Calculated properties

Formula & Space group & Method & Remark & Formation energy [eV/atom] \\
\hline
Ba2Pd6GeAs & R-3m & SevenNet-0 (machine-learned potential) & - & -0.72 \\
barium indate (Ba2In2O5) & P4/mmm & DFT-r2SCAN & - & -2.27 \\
LaAuSi & P63/mmc & DFT-r2SCAN & - & -0.95 \\
CrSb3Se6S2 & C2/m & revTPSS & doubtful: it includes the strain energy of another functional's geometry & -0.30 \\
Ti2TaMoPt4Al8 & Fmm2 & LAK & doubtful: it includes the strain energy of another functional's geometry & -0.49 \\
CeNi9Si2 & I41/amd & SevenNet-l3i5 (machine-learned potential) & - & -0.49 \\
FrRbK2BrCl3 & Pm & DFT-HSE06 & - & -1.99 \\
TiZnGa & P-6m2 & DFT-r2SCAN & - & -0.39 \\
HfNb3C2N2 & Cm & r2SCAN+SOC & doubtful: it includes the strain energy of another functional's geometry & -1.07 \\
Pd2PtSn2 & Cmc21 & DFT-r2SCAN & - & -0.49 \\
CoNi2Sn4 & C2/m & GAM & doubtful: it includes the strain energy of another functional's geometry & -0.09 \\
Li2UN2 & P-3m1 & mBEEF & doubtful: it includes the strain energy of another functional's geometry & -0.96 \\
Fe6Ga4Si5Ge3 & Amm2 & DFT-PBEsol & - & -0.32 \\
V3SbRh12 & Im-3m & OFR2 & doubtful: it includes the strain energy of another functional's geometry & -0.35 \\
Ta2Te8ICl & P1 & PET-OMAD-S+D3(BJ) (machine-learned potential) & - & -0.35 \\
RhNi3 & P63/mmc & TM & doubtful: it includes the strain energy of another functional's geometry & 0.04 \\
Hf4Ti2PdSb & Pm & LAK & doubtful: it includes the strain energy of another functional's geometry & -0.19 \\
SrRhNiSb2 & P4/nmm & DFT-r2SCAN & - & -0.69 \\
MnRe3Au4Ga8 & Fmm2 & DFT-PBEsol & - & 0.01 \\
Ga6TeSe2S3 & P3m1 & DFT (LDA) & doubtful: it includes the strain energy of another functional's geometry & -0.55 \\
Pb3S2Te & C2/c & DFT-PBEsol & - & -0.46 \\
ordered TiTe2.5Se0.5 & Pm & SCAN+rVV10 & doubtful: it includes the strain energy of another functional's geometry & -0.62 \\
MgPd3P & P21/m & DFT-HSE06 & doubtful: it includes the strain energy of another functional's geometry & -0.73 \\
Mg2Cr2O7 & C2/m & DFT-HSE06 & doubtful: it includes the strain energy of another functional's geometry & -2.03 \\